## La2SiO5 (P21/c)
PBEsol, at the ground state's structure results
estimated energy separation from the Ce³⁺ 5d state to the conduction band minimum: 0.48 eV

## rhombohedral La$_{2}$SF$_{4}$ (R-3m)
PBEsol, at the ground state's structure results
estimated energy separation from the Ce³⁺ 5d state to the conduction band minimum: -0.05 eV